Computed values

crystal, space group, system, method, remark, result, experimental value
L12 Ni3Sn, Pm-3m, "Na substituting for Ni, 1 in 24", PBEsol, -, DOS near E_F (about ±0.4 eV) 0.705 states/eV per atom, -
IrNi4, -, "(100)-oriented film, about 8 Å thick ({310} on the underlying cubic axes), with Cu for the outermost Ni", PBEsol, -, DOS near E_F (about ±0.2 eV) 1.562 states/eV per atom; spin polarization near the Fermi level -18.20 %; largest atomic spin magnetic moment 0.620 Bohr magnetons, -
AgAl2Cu2, P4/m, -, PBEsol, -, crystal density 7.023 g/cm^3; ⟨d_NN⟩ 2.559 Å; a 6.801 Å; cell length c 2.954 Å; average distance from Ag to its 12 nearest neighbors 2.794 Å, -
In2Ga3P4As, Cm, -, PBEsol, -, directional harmonic mean hole mass ⟨1/m_h*⟩⁻¹ 0.149 m_e; VRH shear modulus G 41.07 GPa; Hill Young's modulus E_H 103.9 GPa; Voigt-Reuss-Hill Poisson ratio ν_VRH 0.265; Vickers hardness (empirical model) 6.201 GPa, -
Ca5ZnIn4, P4/mmm, -, PET-OMat-S (machine-learned potential), doubtful: it relaxed to a cell whose proportions differ from the given one's by over 8%, ΔH_f -0.44 eV atom⁻¹, -
Al5N3As2, C2, -, LDA, doubtful: it includes the strain energy of another functional's geometry, ΔH_f -1.01 eV atom⁻¹, -
Pd, Fm-3m, -, r2SCAN, -, a 3.911 Å, a = 3.89 Å (fcc)
Ti5CuAl4, P4/mmm, "(101) surface, 8.3 Å film", PET-OMat-S (machine-learned potential), -, specific surface energy 1.91 J/m^2, -